DFT results

KCdPS$_4$ (I-4, no. 82) by r2SCAN+rVV10, averaged at 300 K -> mean hole mass 0.94 mₑ
RbSnAs (P6$_3$mc, no. 186) by HSE -> calculated least direct gap 0.92 eV
CaTe$_2$Br (Cmcm, no. 63) by derived from a sum over the Fermi surface (r2SCAN on LDA's structure, without spin-orbit coupling) -> difference between the highest and the lowest plasma frequency 8.10 eV
LuAl (Cmcm, no. 63), element: Al by r2SCAN+rVV10 -> field gradient Vzz at Al 2.08 10²¹ V/m², asymmetry η of the gradient at Al 0.18, quadrupole coupling of ²⁷Al 7.38 MHz, frequency of ²⁷Al's highest NQR line 2.20 MHz
zinc chromate(VI) (Cmcm, no. 63) by TASK -> calculated excess of the least direct gap over the band gap in TASK 0.00 eV
NaPd3H (Pm-3m) by GGA-PBEsol -> mean linear thermal expansion at 300 K in the full quasi-harmonic approximation by PBEsol 28.7 10⁻⁶/K, share of the other modes' expansion at 300 K that stiffening modes cancel, by PBEsol 0.0 %
SrPt3Ga2 (P6/mmm) by r²SCAN -> density 12.24 g/cm³, energy above competing phases -64 meV/atom, cohesive energy 5.03 eV/atom, states at Fermi level 0.21 per eV per atom
Zn2SnO4 (P4122) by r²SCAN -> density 6.42 g/cm³, energy above competing phases 8 meV/atom, cohesive energy 4.24 eV/atom [experiment: Zn2SnO4 (spinel, Fd-3m): density 6.393 g/cm³ (X-ray density)]